Simulation summary

the transition state of the gas-phase protolysis MoH2(EtCp)2 + HCOOH → MoH2(EtCp)(HCOO) + EtCpH, singlet path; EtCpH: 1-ethylcyclopentadiene by ωB97X-D3(BJ) => Mo-C distance (breaking bond) 2.20 Å, Mo-C Mayer bond order (breaking bond) 2.40, H-O distance (breaking bond) 1.96 Å, H-O Mayer bond order (breaking bond) 0.00, Mo-O distance (forming bond) 2.97 Å, Mo-O Mayer bond order (forming bond) 0.16
transition state of the gas-phase ligand exchange Mo(CH2CHCH2)Cp(CO)2 + AlH(CH3)2 → MoHCp(CO)2 + Al(CH2CHCH2)(CH3)2, step 2 of the 2-step singlet mechanism by ωB97X-D3(BJ) => Mo-C distance (bond that the reaction breaks) 3.30 Å, Mo-C Mayer bond order (bond that the reaction breaks) 0.09, Al-H distance (bond that the reaction breaks) 1.84 Å, Al-H Mayer bond order (bond that the reaction breaks) 0.28, Mo-H distance (bond that the reaction forms) 1.75 Å, Mo-H Mayer bond order (bond that the reaction forms) 0.61
gas-phase ligand exchange between MoOF4 and Zn(C2H5)2 to form MoO(C2H5)F3 and Zn(C2H5)F by ωB97X-D3(BJ) => Mo-C distance (new bond in the first product) 2.11 Å, Mo-C Mayer bond order (new bond in the first product) 1.04, Hirshfeld charge on the Mo in the first product 1.02 e, Zn-F distance (new bond in the second product) 1.76 Å, Zn-F Mayer bond order (new bond in the second product) 0.79, Hirshfeld charge on the Zn in the second product 0.56 e